Computed values

Calculations on gaseous Ru(allyl) (name: (allyl)ruthenium) with ωB97M-V without VV10//ωB97X-D3(BJ) yield a μ of 2.23 D. Calculations on gaseous MoCl6 with PBE0-D3(BJ) yield an electric dipole moment of 0.01 D, a HOMO energy level of -9.11 eV, a computed E<sub>LUMO</sub> − E<sub>HOMO</sub> of 3.33 eV, a zero-point energy (ZPE) of 21.2 kJ/mol, a S° at T = 298 K of 411 J/(mol K) and a harmonic frequency of the mode with the highest IR intensity of 393 cm^-1. With ωB97M-V without VV10//ωB97X-D3(BJ), we obtain for gaseous NbFCl4 (name: tetrachlorofluoroniobium) a μ of 0.14 D. With ωB97M-V without VV10//ωB97X-D3(BJ), we obtain for gaseous TaCl4(NHMe) (name: tetrachloro(methylamido)tantalum) a μ of 3.21 D. Calculations on gaseous CoI2 (name: cobalt diiodide) with ωB97M-V without VV10//ωB97X-D3(BJ) yield a μ of 0.00 D. Calculations on gaseous RhMeF (name: fluoro(methyl)rhodium) with ωB97M-V without VV10//ωB97X-D3(BJ) yield a μ of 4.02 D. With PBE0-D3(BJ), we obtain for gaseous Ti(OMe)4(PH3) an electric dipole moment of 0.71 D, a HOMO energy level of -7.62 eV, a computed E<sub>LUMO</sub> − E<sub>HOMO</sub> of 7.01 eV, a zero-point energy (ZPE) of 502.8 kJ/mol, a S° at T = 298 K of 623 J/(mol K) and a harmonic frequency of the mode with the highest IR intensity of 1191 cm^-1. With PBE0-D3(BJ), we obtain for gaseous InBr3 an electric dipole moment of 0.01 D, a HOMO energy level of -8.71 eV, a computed E<sub>LUMO</sub> − E<sub>HOMO</sub> of 5.73 eV, a zero-point energy (ZPE) of 5.9 kJ/mol, a S° at T = 298 K of 365 J/(mol K) and a harmonic frequency of the mode with the highest IR intensity of 285 cm^-1. Calculations on gaseous RhH(CH2CHCHCH2) with ωB97X-D3(BJ) yield a dipole moment μ of 2.04 D. With scalar-relativistic r²SCAN, we obtain for a two-atom system of uncharged Ga and Tl in free space (lowest state identified, negative values mean the thallium end is negative) a dipole moment at a separation of 0.8 Å of -1.33 D, a dipole moment at a separation of 0.9 Å of -0.22 D, a dipole moment at a separation of 1 Å of -0.72 D, a dipole moment at a separation of 1.1 Å of -0.46 D, a dipole moment at a separation of 1.2 Å of -0.01 D and a dipole moment at a separation of 1.3 Å of 0.22 D. Calculations on gaseous SiH3(NHMe) (name: (methylamino)silane) with ωB97M-V without VV10//ωB97X-D3(BJ) yield a μ of 1.24 D. Calculations on gaseous [Ga(iPr)3]2 with PBE0-D3(BJ) yield an electric dipole moment of 0.05 D, a HOMO energy level of -6.43 eV, a computed E<sub>LUMO</sub> − E<sub>HOMO</sub> of 5.75 eV, a zero-point energy (ZPE) of 1464.3 kJ/mol, a S° at T = 298 K of 854 J/(mol K) and a harmonic frequency of the mode with the highest IR intensity of 3011 cm^-1.